DFT results

crystal  symmetry  system  method  remark  result
monoclinic MgO6PV  Cm  -  r²SCAN  doubtful  electron effective mass m* 2.68 mₑ
Sc2InAl2N5  R-3m  neutral Al vacancy, 40-atom cell, from the pure elements  GGA-PBEsol  -  ΔE_f 7.7 eV
rhombohedral Al3InO6  R3  Ge_Al (site 1 of 3), 1/12 substitution  LDA  -  ΔE_sub 5.9 eV
rhombohedral Sb2Se2Te  R-3m  freestanding sheet, 1 monolayer  PBE+D3(BJ)  -  average nearest-neighbor distance 2.872 Å; thickness between the outermost atoms 7.183 Å; a 4.079 Å